Calculated properties

When the band of the scissor of CH2 bonded to two C (mixed with the bend of CH bonded to two C and Ir; C-C stretch of CH bonded to two C and Ir; 3 modes per cell) at the reacting site after the step O-H* + Ir(MeCp)(chd) → O-Ir(chd)* + MeCpH (chd = 1,3-cyclohexadiene) on alpha-cristobalite SiO₂ (101) surface carrying 4.9 × 10¹⁴ single silanols/cm² (A_cell = 1.6 nm²) is calculated with GGA-PBEsol (remark: such values missed their lab check in r2SCAN+rVV10; the product may have lower forms), the harmonic wavenumber (intensity-weighted mean) is 1413 cm-1.